Crystal & Symmetry & Method & Result \\
\hline
CrP2O6 & #15 & r²SCAN+U & V/N 15.0 Å³ per atom \\
RuTl2F6 & #12 & DFT (r2SCAN) & electron density-of-states effective mass 18 m₀; conduction band effective density of states Nc at 300 K 1.9e+21 per cm³; energy of the next same-spin conduction band above the lowest conduction band 0.01 eV; mh* 26 m₀; valence-band density-of-states effective mass 13 m₀; NV (300 K) 1.2e+21 per cm³ \\
CrLi3O4 & #7 & r²SCAN+U & conduction-band effective mass 12° off the bc-plane normal 5.7 m₀; effective mass mn* for electrons 12° away from the c axis 7.4 m₀ \\
CoScSi3 & #107 & DFT (r2SCAN) & imaginary part of the interband dielectric function at 3 eV 18; imaginary part of the interband dielectric function at 5 eV 11 \\